Computed values

* MoAl3 (Immm): DFT-r2SCAN rms electron velocity at the Fermi level 3.94 10⁵ m/s, plasma frequency ω_p along a 2.81 eV, ħω_p,b 3.18 eV, plasma frequency for light polarized along c 3.10 eV
* V2GaC (P63/mmc): DFT-r2SCAN rms electron velocity at the Fermi level 3.49 10⁵ m/s, plasma frequency ω_p along a 4.48 eV, ħω_p,b 4.48 eV, plasma frequency for light polarized along c 2.84 eV